With r2SCAN+SOC, we obtain for MgY₂Zn₂Cd₂ in #2 a mean density of states in a window of roughly ±0.4 eV centred on EF of 0.546 states/eV per atom.
With r2SCAN meta-GGA, we obtain for BaRh₂Sn in #194 a ΔEf of -0.49 eV atom⁻¹.
Calculations on ZrTeClI in #160 with r2SCAN+rVV10+SOC yield an atomic volume of 30.5 A^3/atom.
Calculations on Sc₂S₂Se in #166 with DFT-LDA yield a ΔEf of -2.06 eV atom⁻¹.
With SCAN, we obtain for BaSrCa₂Zn₄Si₄ in #12 (remark: doubtful: it includes the strain energy of another functional's geometry) a ΔEf of -0.47 eV atom⁻¹.
With HISS, we obtain for Sn4CGe3 in P3m1 (+3.6% shear strain between [0001] and [1-100]) a mean density of states in a window of roughly ±0.2 eV centred on EF of 0.077 states/eV per atom, a strain energy of 3.685 meV/atom and a shearing stress of 1.327 GPa.
With WC, we obtain for CuCN₂ (copper carbodiimide) in #194 a computed band gap Eg of 0.00 eV.
Calculations on MgMoN2 in P63/mmc (+3% biaxial strain in the (0001) plane) with optB88-vdW (remark: doubtful: the gap is so narrow that the bands may be inverted) yield an electron effective mass of 0.56 m0.
With PBEsol+DMFT, we obtain for PdPt₆ in #12 a computed band gap Eg of 0.00 eV.
With r2SCAN meta-GGA, we obtain for Bi2TeO6 in Cmce a strong-absorption edge at α = 10 × 10⁴ cm⁻¹ of 3.378 eV, a reflectivity R(λ = 589 nm) of 17.57 %, a 589 nm refractive index of 2.443, an imaginary refractive index (589 nm) of 0.001 and a 193 nm refractive index of 2.426.
With PET-MAD-S 1.6 (machine-learned potential), we obtain for YScAu₂Si₂ in #156 a ΔEf of -0.85 eV atom⁻¹.
With HSE06 hybrid DFT, we obtain for BaLaNiSbO6 in Cm (at 2 GPa) a computed band gap Eg of 4.07 eV.